DFT results

## clean Ir(111) surface, surface Ir atom (bonded to 9 Ir, and to O of the adsorbate; 0.1 Å above the adsorbate-free surface's top heavy atom) beside intact adsorbed acetone, coverage 0.98 per nm²
r2SCAN+rVV10 results
smallest bond length d(Ir–Ir): 2.71 Å
maximum Ir–Ir bond length: 2.75 Å
Ir–O bond length to the adsorbate: 2.13 Å